Calculated properties

amorphous Y2O3, reaction Y-O + HCl → Y-Cl + H-O of one molecule with one Y-O bond, at one 2.27 Å bond picked for a low product, with the attacked Y bonded to 7 O, and the leaving O to 4 Y at angles of 93°, 123° and 133° to the bond; r2SCAN+rVV10 (remark: a learned potential made the glass; other bonds change too; the molecule falls apart with no barrier; the attacked bond doesn't fully break; includes a lasting rearrangement of the glass; includes a settling of the glass itself); zero-point correction to the reaction energy (from the free gas and the empty glass) 0.17 eV
elementary step SiH2OC(CH3)(CHC(CH3)(O))(ads) → acac(ads) + SiH2(ads) on the Pt(111) surface, acac: acetylacetonate; rev-vdW-DF2; O-Si distance in the transition state (breaking bond) 2.27 Å; magnitude of the transition state's imaginary frequency (rigid slab) 123 cm-1; net Bader charge on the adsorbate in the transition state 0.84 e; zero-point correction to the forward barrier -0.07 eV
O vacancy with 2 N in place of 2 O beside it near the interface of monoclinic HfO2(001) on amorphous SiO2, 0.7 Å from interface 1 in m-HfO2; DFT (r2SCAN) (remark: one site in one model; not checked against measurements); passivation reaction energy (negative if exothermic) exchanging atoms with N2 molecules and O2 molecules (Fermi level at mid-gap of monoclinic HfO2) 7.19 eV
monoclinic Ga2O3, defect pair of Ca at the Ga position and Sn at the Ga position, minimum-energy configuration at every charge state; DD-r2SCAN (remark: not checked against measurements); transition level above valence band (+1/0) 1.23 eV; pressure coefficient of the transition level's height above the valence band (+1/0) -6 meV/GPa; pressure coefficient of the transition level's depth below the conduction band (+1/0) 51 meV/GPa
zinc-blende SiC, F at an interstitial site, defect charge of +1; PBEsol (partly with r2SCAN force constants) + T-matrix (remark: not checked against measurements; the defect's scattering is probably a little low; a charged defect's resonance can depend on the cell's size; from a small supercell, whose images affect the defect strongly; rough, as an atom is too loosely held to be harmonic); lowest resonant phonon-scattering frequency (sharp or broad, from the scattering phase shifts) 2.8 THz
the gas-phase reaction [IrCl(CO)2]2 → 2 IrCl(CO)2; PBE0-D3(BJ) (remark: not checked against measurements); dissociation enthalpy at 298 K 229.6 kJ/mol; reaction entropy at 298 K and 1 bar 197 J/(mol K)
amorphous La2Hf2O7, reaction Hf-O + H2O → Hf-OH + H-O of one molecule with one Hf-O bond, at one 2.27 Å bond picked as typical, with the attacked Hf bonded to 6 O, and the leaving O to 2 Hf and 2 La at angles of 90°, 97° and 171° to the bond; rev-vdW-DF2 on r2SCAN+rVV10 geometries (remark: the same calculation in r2SCAN+rVV10 missed its lab check on reaction energies; a learned potential made the glass; other bonds change too; the search is unsure in glasses with a metal; the molecule falls apart with no barrier; the energy may include a settling of the glass); reaction energy (from the free gas and the empty glass, negative if favourable) -0.28 eV
SiHCl3 adsorbed on the mixed cobalt/silicon-terminated (100) face of CoSi already carrying 20.5 cobalt adatoms per square nanometer, simulation cell of 1.17 nm² in the surface plane; rev-vdW-DF2 (remark: it may split as it lands); net Bader charge on the adsorbate -0.03 e; work function change on adsorption -0.56 eV; highest harmonic wavenumber of the adsorbate 2189 cm-1
pre-reaction complex of the gas-phase protolysis ScCl3 + HBr → ScBrCl2 + HCl, singlet state; r2SCAN-D4//ωB97X-D3(BJ) (remark: not checked against measurements); enthalpy at 298 K relative to the separated reactants -56.9 kJ/mol
In2O3 in the amorphous phase, O atom (bonded to 4 In at 2.08 to 2.33 Å), defect-free, melt-quenched sample 5; LAK on r2SCAN geometries (remark: such values missed their lab check; a learned potential made the glass); quadrupole coupling C_Q of ¹⁷O 1.85 MHz
α-Al2O3 (space group R-3c), N at an interstitial site, net spin moment: 2 μB for charge +1, 1 μB for charge 0; HISS (remark: the same atoms are lower as another defect); mass-weighted displacement ΔQ between the charge states (+1/0) 4.93 amu^½ Å; largest displacement of an atom between the charge states (+1/0) 0.78 Å
clean (111) surface of iridium, band of the rock of CH3 bonded to N (the 3rd highest in wavenumber of 3 such; one mode per cell) at the reacting site after the step SiMe3* → SiMe2* + Me* (earlier: SiMe3(NMe2) dissociates at its bond to NMe2), lateral cell size 1.0 nm²; rev-vdW-DF2 (remark: such values missed their lab check in r2SCAN+rVV10; the product may have lower forms); harmonic wavenumber 1042 cm-1
monoclinic HfO2 (space group P2_1/c), defect pair of Si at the Hf position and H at an interstitial site, net spin moment: 0 μB for charge +1, 1 μB for charge 0; DD-r2SCAN (remark: one charge is never the lowest (negative U); such values missed their lab check); vertical photoionization energy (electron release from charge 0) 4.73 eV
pristine NiAl(110), ordered monolayer of the alcohol C8H18O (R-OH → RO* + ½ H2, R = octyl); optB88-vdW on rev-vdW-DF2 geometries (remark: this kind of calculation missed its lab check); packing density with the lowest energy per molecule (out of 3.46 and 4.33) 4.33 molecules/nm²
reaction Rh(EtCp)(chd)* → Rh(cyclo[CH2CHCHCHCHCH])(EtCp)* + H* on Rh(111) precovered with 7.6 CO per nm², 1.57 nm² cell, chd: 1,3-cyclohexadiene; optB88-vdW//rev-vdW-DF2 (remark: the same calculation in rev-vdW-DF2 missed its lab check on clean surfaces' barriers); activation barrier from the adsorbed reactant 0.67 eV; energy of the transition state less that on the clean surface, both relative to the gas -0.80 eV
Si (Fd-3m) with O on 3.12% of the Si sites (1.5×10²¹ cm⁻³), periodic array of neutral dopants, at the undoped r2SCAN lattice, site symmetry mm2, no spin-orbit coupling; HSE06 on r2SCAN geometries (remark: not checked against measurements; the host is distorted throughout the cell; one dopant per cell can't show mixed charge states); number of free carriers per dopant in the host's bands 0.00
hydrolysis of the Si–Ge bond in the SiGe cluster model Si(GeH3)(OH)2-GeH3 by H2O in aqueous solution, no further explicit solvent waters, etchant at 1 M, direct pathway, no adduct; PBE0-D3(BJ)/SMD//B3LYP-D4 (remark: this method missed its lab check; ωB97M-V's barriers for Ge and SiGe are far above those from measured etch rates); Gibbs energy barrier at 25 °C (largest rise from the reactants or any minimum reached first) 128.1 kJ/mol; log10 of the Eyring rate per bond in s⁻¹ (25 °C, in pure water) -9.7
single Co adatom on Cu(100) with Sb in a quarter of its top layer; r2SCAN+rVV10 (remark: the adatom is metastable, as it's lower once it enters or rearranges the surface; the added element's arrangement is assumed); distance to the nearest Cu atom (at its lowest site) 2.37 Å; height above the clean surface's outermost atom (at its lowest site) 1.11 Å; Bader charge (at its lowest site) 0.20 e; magnitude of its Hirshfeld spin moment (at its lowest site) 2.06 μB
4-atom Nb cluster on the bare GaN(10-10) surface, most stable structure located, not reacted with the substrate; DFT-PBEsol (remark: the same calculation in r2SCAN+rVV10 missed its lab check; rests on an intact structure that is metastable against reacting with the surface; the flat form isn't level); energy to split into adsorbed clusters of 2 and 2 atoms 1.91 eV
InGaZnO4, recoiling O atom, layered structure with Ga/Zn ordering, lattice parameters b < a < c, bonded to 1 Ga and 3 In, 182-atom cell, 0 K, knock-on direction roughly 3° off [010], 43° away from the nearest bond direction, path passing 0.2 Å from the O atom 3.3 Å ahead; r2SCAN molecular dynamics (remark: may be off, as a trajectory didn't conserve energy well); greatest kinetic energy of any other atom (after a recoil of 15.7 eV) 1.0 eV
clean rutile GeO2(110) surface after O → 2 F exchange at 3.7 O sites per nm², lateral cell area of 1.07 nm²; r2SCAN+rVV10 (remark: from a provisional projection; sensitive to the slab's thickness); mean ICOHP of the intact back bonds to O before the modification (surface Ge bonded to 1 F of the added atoms) -5.73 eV; mean ICOHP of the intact back bonds to O after the modification (surface Ge bonded to 1 F of the added atoms) -5.61 eV
a-In–Ga–Zn–O with cation ratio In:Ga:Zn = 2:3:1, O atom (bonded to 1 In and 3 Ga; to 1 In and 2 Ga without the defect; 3.67 Å from the defect) at an O vacancy holding one H (charge -1; as H on metal; the missing O was bonded to 1 In, 2 Ga and 1 Zn; nearest metals Ga at 1.6 Å, Ga at 1.8 Å, Zn at 2.5 Å, In at 2.8 Å and Ga at 3.3 Å); LAK on r2SCAN geometries (remark: such values missed their lab check; a learned potential made the glass; metals trap two of the electrons, and in HSE06 such forms are almost never as stable as charge +1); quadrupole coupling C_Q of ¹⁷O -1.63 MHz
thermal ALD of MoSi2 on Mo/Si-terminated tetragonal MoSi2(110) from MoO2Br2, then SiH4, doses: 10 Pa for 2 s then 100 Pa for 10 s, with 5 s purges; a mean-field microkinetic model on optB88-vdW//rev-vdW-DF2 (worse than guessing on published processes) (remark: this model missed its lab check; some by-products' volatility is assumed; no growth of MoSi2, with solid SiO2 favoured; that may be false, as this functional puts deposition too far uphill); net Mo growth per cycle (100 °C) 0.00 atoms/nm²; net Si growth per cycle (100 °C) 0.00 atoms/nm²; net Mo growth per cycle (300 °C) 0.00 atoms/nm²; net Si growth per cycle (300 °C) 0.00 atoms/nm²; net Mo growth per cycle (400 °C) 0.00 atoms/nm²; net Si growth per cycle (400 °C) 0.00 atoms/nm²
amorphous Ga-Zn-O with Ga:Zn = 1:5, O atom (bonded to 4 Zn; 3.13 Å from the defect) at interstitial H (charge -1; as a hydroxyl; nearest metals Zn at 2.3 Å, Zn at 2.4 Å, Zn at 2.5 Å, Ga at 2.5 Å and Zn at 2.7 Å); HSE06 on r2SCAN geometries (remark: such values missed their lab check; a learned potential made the glass; metals trap two of the electrons, and in HSE06 such forms are almost never as stable as charge +1; includes a lasting rearrangement of the glass); quadrupole coupling C_Q of ¹⁷O -1.31 MHz
vacancy-compensated Ca-doped Pca2₁ HfO2, Ca on 6.25% of cation sites and vacancies on 3.12% of O sites, 0% biaxially strained (001) film, disorder represented by a single Hf30Ca2O62 SQS, concerted polarization flip along the tetragonal pathway; DFT (LDA) (remark: the same calculation in r2SCAN+rVV10 missed its lab check; the tetragonal structure is distorted; real films switch at far lower fields); intrinsic coercive field from the path's steepest slope (forward) 15.8 MV/cm; intrinsic coercive field from the path's steepest slope (backward) 11.1 MV/cm
one Zn adatom at the triangular-microfaceted B step of the Pd(111) surface; DFT-PBEsol (remark: the program warned about an electronic state); distance to the nearest Pd atom (at the step's foot) 2.45 Å; Bader charge (at the step's foot) 0.42 e; magnitude of its Hirshfeld spin moment (at the step's foot) 0.00 μB
Ti (space group P6_3/mmc), P at an interstitial site, lowest-energy site, P coordinated by 6 Ti; DFT (r2SCAN); shortest P-Ti distance 2.32 Å; distance of P from the nearest ideal Ti site 2.05 Å
reaction Ni(iPr-dad)2* → Ni(iPr-dad)* + iPr-dad* on Al-terminated Ni2Al3(10-11), iPr-dad: 1,4-diisopropyl-1,4-diazabutadiene; optB88-vdW//rev-vdW-DF2 (remark: this method puts whole depositions too far uphill; the surface itself rearranges); reaction energy (each species adsorbed separately) -4.09 eV
bond-breaking step HCHO* → HCO* + hydrogen adatom on ruthenium (0001) with a preadsorbed C2H5 density of 5.9 nm⁻², simulation cell of 1.02 nm² in the surface plane; rev-vdW-DF2 (remark: this method missed its lab check on clean surfaces' barriers; any barrier to entering the layer is left out); energy of the transition state relative to the gas-phase reactant -0.63 eV
clean (0001) surface of cobalt, C atom (bonded to H and 2 C, and to Co of the surface) of intact adsorbed MgCp2, surface coverage 1.19 nm⁻²; PBEsol ΔSCF on r2SCAN+rVV10 geometries (remark: not checked against measurements; partly dissociated, with a bond stretched by over 18%; at best metastable, as a reacted form is lower); core-level C 1s binding-energy shift (relative to C bonded to H, 2 C and Mg in gaseous MgCp2, after adding the adsorbate-free surface's work function) -0.45 eV
Ti–O bond-breaking reaction in the etching of TiO2 by aqueous HF2⁻ with NH4⁺, modeled by the Ti(OH)3-OTi(OH)3 cluster, 3 additional explicit water molecules, 1 M pre-associated etchant, alternative to the lowest pathway found, incoming group binds to the metal first; ωB97M-V/C-PCM//B3LYP-D4 (remark: this method missed its lab check; the metal has fewer neighbors than in many solids, so may react far more easily than its film; the metal may hold too few waters; ωB97M-V's barriers on metals are below measured ones; forms with a further bridge, which can be much lower, were left out); Gibbs energy barrier at 25 °C (largest rise from the reactants or any minimum reached first) 64.0 kJ/mol
HfZrO4 (space group Pc), Sb on Hf's site, net spin 1 μB at charge 0 and 0 μB at charge -1; DD-r2SCAN (remark: one charge is never the lowest (negative U); the host also self-traps holes; such values missed their lab check); emission width at 0 K (hole capture at charge -1) 0.55 eV